| Formula | Space group | Case | lab value | Theory | Remark | Result |
|---|---|---|---|---|---|---|
| Zr4Ti2Ni9 | Cm | - | - | HSE06 | - | near-Fermi-level density of states (DOS, window half-width ≈ 0.4 eV) 0.581 states/eV per atom |
| NaCl-type UAs | - | - | ordered moment 2.2 μB (for U) | LDA | - | near-Fermi-level density of states (DOS, window half-width ≈ 0.4 eV) 3.040 states/eV per atom; spin polarisation in the vicinity of the Fermi level 69.22 %; maximum site-projected spin moment 1.747 μ_B |
| BaAu3Ge | C2/m | - | - | SG4 | - | near-Fermi-level density of states (DOS, window half-width ≈ 0.4 eV) 0.386 states/eV per atom |
| HfNi4Au | F-43m | neutral gold on the nickel site, supercell of 24 atoms | - | N12 | - | near-Fermi-level density of states (DOS, window half-width ≈ 0.4 eV) 0.648 states/eV per atom |
| La2Al2Ge | Cmcm | - | - | r2SCAN+D3(BJ) | - | near-Fermi-level density of states (DOS, window half-width ≈ 0.4 eV) 0.599 states/eV per atom |
| Zr4NiS8 | C2/m | - | - | r2SCAN+rVV10 | - | near-Fermi-level density of states (DOS, window half-width ≈ 0.4 eV) 0.328 states/eV per atom |
| MgPt8 | I4/mmm | silver substituting for platinum (next to 1 Mg and 11 Pt), on 1 of 24 sublattice sites | - | LDA | - | near-Fermi-level density of states (DOS, window half-width ≈ 0.4 eV) 1.032 states/eV per atom |
| Hf2CrSi2 | P4/mbm | tungsten substituting for chromium, on 1 of 6 sublattice sites | - | r2SCAN | - | near-Fermi-level density of states (DOS, window half-width ≈ 0.4 eV) 0.426 states/eV per atom |
| Al8SiCN4S2 | Amm2 | - | - | r2SCAN | - | near-Fermi-level density of states (DOS, window half-width ≈ 0.4 eV) 0.101 states/eV per atom; energy relative to the composition-weighted average of Al4CN2S and Al4SiN2S in their I-42m forms 33.40 meV/atom |
| Cr6AlP | Pm-3 | neutral aluminum monovacancy, supercell of 32 atoms | - | r2SCAN | - | near-Fermi-level density of states (DOS, window half-width ≈ 0.4 eV) 0.658 states/eV per atom |
| MgLa2Ni4Ge3 | P-4m2 | neutral germanium interstitial, supercell of 30 atoms | - | BEEF-vdW | doubtful: a label or description may not fit the structure that was computed | near-Fermi-level density of states (DOS, window half-width ≈ 0.4 eV) 0.631 states/eV per atom |
| Fe2SSe | P4mm | Cl substituting for S, 1 in 8 | - | LDA | doubtful | near-Fermi-level density of states (DOS, window half-width ≈ 0.4 eV) 0.688 states/eV per atom |